Calculated properties

CH3O adsorbed on Rh(111) precovered with 3.0 CH2CHCH2 per nm² (1.01 nm² cell) was studied in RPBE//rev-vdW-DF2 (remark: the same calculation in rev-vdW-DF2 missed its lab check on clean surfaces), where its formation energy w.r.t. CH₄(g) + H₂O(g) + H₂(g) equals 2.10 eV and its ΔE_ads relative to the clean surface (positive = weaker adsorption) equals 0.43 eV. Within r2SCAN+rVV10//rev-vdW-DF2, the dissociation of adsorbed SiClCH₃ into adsorbed SiCH₃ and Cl on Cu(111) (remark: not checked against measurements) is found to have a reaction energy for separately adsorbed reactants and products of -0.25 eV. Pca2₁ ZrO₂ with 6.25% Sc on cation sites, compensated by vacancies on 1.56% of O sites ((001) film at -2% biaxial strain, one quasi-random Zr30Sc2O63 cell, uniform polarization reversal with oxygen crossing the cation planes, through Pbcm) was studied in r2SCAN (remark: not checked against measurements), where its ferroelectric switching barrier equals 129.0 meV per formula unit, its reaction energy of polarization switching, E_final − E_initial, without dopant rearrangement equals 1.4 meV per formula unit and its ½ΔP on switching, c-axis component equals 65.8 μC/cm2. A Zn atom (bonded to 4 O at 1.93 to 2.07 Å) (the higher in coupling of 2 such) in low-density amorphous InGaZnO₄ (5.53 g/cm³) (defect-free, quenched sample 7) was studied in r2SCAN (remark: such values missed their lab check; a learned potential made the glass), where its ⁶⁷Zn NQCC (C_Q) equals 20.2 MHz and its EFG asymmetry parameter η equals 0.50. Within HSE06, the Σ9 (111)/(-1-15)[1-10] asymmetric tilt grain boundary in diamond-cubic Ge (remark: from thin grains and few k-points, so it can be tenths of an eV off; the two grains' band edges are offset, which narrows the gap) is found to have a calculated band gap of 0.13 eV, a highest occupied state energy referenced to the bulk valence-band maximum of 0.12 eV and a lowest empty level relative to the bulk CBM of -0.38 eV. Within ωB97M(2)//PBE0-D3(BJ), the gas-phase reaction TeCl(NMe2) → TeCl + NMe2 (remark: not checked against measurements; spin-orbit coupling is treated only roughly) is found to have a bond dissociation enthalpy (BDE) at 298 K of 204.2 kJ/mol. An O atom (neighbours Ga at 1.78 Å (which has 3 O), Ga at 1.82 Å (4 O); 2.78 Å from the defect) at an O vacancy holding two H (charge +1; as H2; the missing O was bonded to 2 Ga and 2 Zn; nearest metals Ga at 1.9 Å, Zn at 2.4 Å, Zn at 3.0 Å, Zn at 3.0 Å and Ga at 3.1 Å) in amorphous gallium zinc oxide with an atomic Ga:Zn ratio of 1:1 was studied in LAK on r2SCAN geometries (remark: a learned potential made the glass; this form is never the stable one in HSE06), where its Ns↑ − Ns↓ in the atom's PAW sphere equals 0.006 electrons and its p contribution to the atom's net spin in its projector augmented-wave (PAW) sphere equals 0.051 electrons. the first transition state in the aqueous cleavage of the Zn-O bond of Zn(OH)(H2O)2-OGa(OH)2(H2O) (a cluster model of an oxide of In, Ga, Zn or Sn, such as IGZO or ITO) by HF2⁻ (3 further explicit waters, etchant at 1 mol/L, a path on which the metal first binds the new group; at this point: Zn-F forms) was studied in B3LYP-D4/C-PCM, where its Zn–O(leaving group) distance equals 1.982 Å, its magnitude of the imaginary vibrational frequency equals 109 1/cm, its internuclear distance of the nascent Zn–F bond equals 2.569 Å and its entering group–reaction centre–leaving group angle equals 68 degrees. Within scalar-relativistic CCSD(T), an isolated Zn⁰–Pt⁰ atom pair (lowest electronic state found, relative to the separate atoms) (remark: not checked against measurements; lacks spin-orbit coupling, which matters here) is found to have an E_int at R = 1.6 Å of 9.076 eV, an E_int at R = 1.8 Å of 1.852 eV and an E_int at R = 2 Å of -0.804 eV. Within DD-PBE0 on HSE06 geometries, a N vacancy neighboring a Si-on-N antisite (V_N–Si_N) in β-Si₃N₄ (charge -1, spin 1/2, on the N site with 3 Si at a mean 1.74 Å and the N site with 3 Si at a mean 1.74 Å, about C1 symmetry, nucleus: Si with 2 N at 1.77 Å and 2 Si at 2.17 to 2.48 Å, 3.1 Å from the atom with the most spin) (remark: this charge is never the stable one; the isotropic part lacks core polarization) is found to have an isotropic HFCC of ²⁹Si of -158 MHz and a ²⁹Si anisotropic HFCC A_aniso (A∥ = A_iso + 2A_aniso) of -4.92 MHz. Within CCSD(T)//PBE0-D3(BJ), the gas-phase reaction Rh(MeCp)(chd) → Rh(chd) + MeCp (chd: 1,3-cyclohexadiene) (remark: not checked against measurements; a structure keeps a stray imaginary mode) is found to have a heat of reaction, ΔH, at 298 K of 471.4 kJ/mol. Interstitial Ar (Arᵢ) in O1 Zn1 was studied in HSE06 (remark: a lower state may be missing; the carriers may be the host's own; this method missed its lab check on levels), where its E_ZPL (electron capture, initial charge +1) equals 1.91 eV, its lattice relaxation energy for electron capture by the +1 charge state equals 0.91 eV, its average vibrational quantum for electron capture by a centre of charge +1 equals 52 meV, its HR factor S, lower limit (e⁻ capture, charge state +1) equals 17.3, its classical barrier for electron capture by multiphonon emission at a center of charge +1 equals 0.28 eV and its free-to-bound emission peak (radiative electron capture, initial q = +1) equals 1.00 eV. the reaction H2* + Br* → HBr* + H* on Si-terminated TaSi2(10-12) was studied in harmonic transition-state theory on optB88-vdW//rev-vdW-DF2 (remark: the same calculation in rev-vdW-DF2 missed its lab check on barriers; a lower path, on which other bonds change too, may exist), where its log10(kf/s⁻¹) at 200 °C, per site at unit coverages equals -3.5, its log10(kf/s⁻¹) at 300 °C, per site at unit coverages equals -1.2, its log10(kf/s⁻¹) at 400 °C, per site at unit coverages equals 0.4 and its log10 of the reverse rate constant in s⁻¹ at 300 °C, per site at unit coverages equals 9.2. The recoil ejection of SiH from the surface of Si(100)-(2×1), with one NH2 and one H on each dimer, and every NH2 on the same side of the row (kick along the outward normal to the group SiH as a whole, which has 3 Si-Si bonds to the surface and whose Si lies 2.28 Å below the highest atom, 1.18 nm² cell at 0 K, one trajectory after a recoil of 9.659 eV) was studied in r2SCAN molecular dynamics, where its Δr_max of the slab atoms as the ejected SiH comes clear equals 2.24 Å. The band of the symmetric C-H stretch of CH3 bonded to N (2 modes per cell) at the reacting site after the step O-H* + Mo(NtBu)2(NMe2)2 → O-Mo(NtBu)2(NMe2)* + HNMe2 on hydroxylated α-cristobalite SiO₂(101) (single silanols, 4.9 OH/nm²) (1.6 nm² cell) was studied in rev-vdW-DF2 (remark: such values missed their lab check in r2SCAN+rVV10; the product may have lower forms), where its ω_harm (intensity-weighted mean) equals 2882 1/cm. A N substitutional on Si (N_Si) in zinc blende Si₀.₅Ge₀.₅ (an ordered alloy, net spin 1 μB at charge 0 and 0 μB at charge -1, in a metastable form at charge -1) was studied in HSE06 + one-dimensional multiphonon theory (remark: the same atoms are lower as another defect; other routes probably dominate; such values missed their lab check badly, and real capture can be far faster), where its electron capture cross section by direct multiphonon emission at 300 K for the defect in charge state 0 equals 5.1e-17 cm², its electron capture cross section by direct multiphonon emission at 150 K for the defect in charge state 0 equals 1.6e-17 cm², its electron capture cross section by direct multiphonon emission at 450 K for the defect in charge state 0 equals 1.3e-16 cm², its electron capture coefficient Cn at 300 K by direct multiphonon capture, initial charge state 0 equals 1e-09 cm³/s and its activation energy of the electron capture cross-section near 300 K, charge state 0 equals 0.05 eV. missing O atom near the interface of amorphous ZrO₂ with amorphous Al₂O₃ (0.1 Å into the amorphous Al2O3 from interface 1, at a site bonded to 1 Al + 2 Zr) was studied in HISS (remark: one site in one model; shallow levels aren't counted; the defect moves or rebonds away from this site; a lower structure may be missing), where its stable charge state at the a-ZrO₂ VBM equals 2 e and its q(EF = E_CBM), a-ZrO₂ equals -2 e. Within r2SCAN-D4//ωB97X-D3(BJ), the unimolecular decomposition of PtS₂(g) to PtS(g) and S(g) (remark: not checked against measurements) is found to have a dissociation energy at 0 K of 3.82 eV. A Sc-on-Al antisite (Sc_Al) in Al2 Sc1 [Fd-3m] was studied in LAK + defect scattering theory (remark: not checked against measurements), where its residual resistivity per atomic percent in the dilute limit equals 33.7 μΩ cm per at.%. Within scalar-relativistic ωB97M-V, an isolated H⁰–Fe⁰ atom pair (lowest electronic state found, head-on collision, by centre-of-mass energy) (remark: not checked against measurements) is found to have a closest-approach distance at 1000 eV of 0.1526 Å and a closest-approach distance at 3000 eV of 0.0750 Å. wurtzite Al0.67Sc0.33N with Lu on 2.08% of the cation sites (stress-free, one quasi-random Al31Sc16LuN48 cell, single domain) was studied in PBEsol (remark: not checked against measurements), where its e33 equals 2.73 C/m², its e31 equals -0.76 C/m², its e15 equals -0.24 C/m² and its substrate-clamped piezoelectric coefficient (e31,f) equals -2.79 C/m². the dissociation of adsorbed SiHI into adsorbed SiH and I on Mo(321) was studied in rev-vdW-DF2 (remark: not checked against measurements), where its reaction energy for separately adsorbed reactants and products equals -2.05 eV. a random wurtzite Ga0.75Sc0.25N alloy was studied in r2SCAN, where its average net Bader charge of Ga equals 1.65 e, its average net Bader charge of Sc equals 1.90 e and its average net Bader charge of N equals -1.71 e. Within r2SCAN on HSE06 geometries, a vacancy of Si next to interstitial F in 4H-SiC [P63mc] (4H polytype, charge 0, spin 3/2, on the hexagonal site of Si, about Cs symmetry, nucleus: C with 4 Si at 1.87 to 1.90 Å, 2.87 Å from the atom with the most spin, mean of 2 alike) (remark: a state with opposed spins is lower; not HSE06's ground state; in a test radical the isotropic part was over 25% off the all-electron value) is found to have a ¹³C Fermi contact term a of 8.08 MHz and an anisotropic ¹³C HFC A_aniso (A∥ = A_iso + 2A_aniso) of 1.56 MHz. wurtzite GaN ((0001) film at 0% biaxial strain, single domain) was studied in LDA (remark: not checked against measurements), where its C11 equals 366 GPa, its C12 equals 138 GPa, its C13 equals 100 GPa, its C33 equals 409 GPa and its C44 equals 96 GPa. An O vacancy holding one H (charge 0; with one electron trapped on metals) in amorphous In-Ga oxide (In:Ga = 1:5) was studied in HSE06 on r2SCAN geometries (remark: not checked against measurements; a learned potential made the glass; such forms are almost never the stable ones; some sites may ionize in a larger cell; some sites aren't minima in HSE06), where its rms width of the whole ESR spectrum from In, Ga and H hyperfine splittings (mean of 13 sites) equals 301.5 mT, its lowest root-mean-square width of the overall ESR hyperfine envelope from In, Ga and H nuclei among 13 sites equals 116.4 mT, its second-moment width √M2 of the whole EPR spectrum from In, Ga and H hyperfine couplings (highest of 13 sites) equals 696.3 mT and its spread in overall ESR rms width from combined In, Ga and H hfs (1σ over 13 sites) equals 199.5 mT. MoBr₃/Mo₃Si(110) (Si-terminated) was studied in r2SCAN+rVV10//rev-vdW-DF2 (remark: the same calculation in rev-vdW-DF2 missed its lab check), where its adsorption energy E_ads (negative = bound) equals -4.30 eV and its ΔEf (vs. Mo(s), HBr(g), H₂(g)) equals -3.86 eV. Within LAK on r2SCAN geometries, an O atom (neighbours In at 2.05 Å (which has 4 O), In at 2.07 Å (4 O), In at 2.14 Å (6 O); 2.45 Å from the defect) at an O vacancy holding one H (charge +1; as H on metal; the missing O was bonded to 2 In and 2 Zn; nearest metals In at 2.1 Å, Zn at 2.2 Å, Zn at 2.6 Å, In at 2.6 Å and Zn at 3.3 Å) in amorphous In-Zn oxide (In:Zn = 2:1) (remark: such values missed their lab check; a learned potential made the glass) is found to have a ¹⁷O quadrupole coupling C_Q (eQV_zz/h) of 4.19 MHz and an EFG asymmetry parameter η of 0.28. the H-elimination step cyclo[C(CH₂CH₃)CH₂CH₂CH₂CH₂CH₂]* → cyclo[C(CH₂CH₃)CH₂CH₂CH₂CH₂CH]* + H* on an Ru(0001) slab was studied in RPBE//rev-vdW-DF2 (remark: not checked against measurements), where its reaction energy for separately adsorbed reactants and products equals -0.52 eV. W substituting for Hf at the 180° domain wall on (010) in ferroelectric orthorhombic (Pca2_1) HfO₂ (with the tetragonal pattern kept and the polar layers in register, charge +2, defect at (0, 0, 0) of the non-polar parent's cell, one defect per 53 Å² of wall, wall moving with oxygen staying in its cation tetrahedron) was studied in r2SCAN+rVV10 (remark: not checked against measurements; uncorrected for its images' field, which can attract the wall), where its easier-direction activation barrier for a domain-wall step across the defect equals 0.451 eV, its Ea for the wall step through the defect, harder direction equals 0.705 eV, its highest overall energy barrier for domain-wall motion past the defect in the easier direction equals 0.892 eV and its overall DW propagation barrier across the defect site (harder direction) equals 0.893 eV. Within TASK on r2SCAN geometries, c-Ge (Fd-3m) at a substitutional B doping level of 6.8×10²⁰ cm⁻³ (atomic fraction 1.56%) (periodic array of neutral dopants, at the undoped r2SCAN lattice, no spin-orbit coupling, conduction band edge taken at L) (remark: the same calculation in HSE06 missed its lab check) is found to have a Burstein–Moss shift of the undoped host at the same hole concentration in the rigid-band approximation of 0.671 eV, a Drude effective mass for an equal density of holes in the rigid bands of the undoped host of 0.267 mₑ and a ħω_p (unscreened, undoped host in the RBA, equal hole density) of 1.88 eV. A P substitutional on N (P_N) in ordered Ga₀.₁₂₅Al₀.₈₇₅N [Cm] (an ordered alloy, on the 2a site with 3 Al + 1 Ga neighbours at a mean 1.91 Å, with the pure elements as reservoirs) was studied in HSE06 (remark: not checked against measurements), where its formation energy with the Fermi level at midgap equals 3.96 eV, its lowest-formation-energy charge state at midgap equals 0.00 e, its formation energy at the VBM for charge state +1 equals 3.09 eV and its formation energy at the VBM for charge state 0 equals 3.96 eV.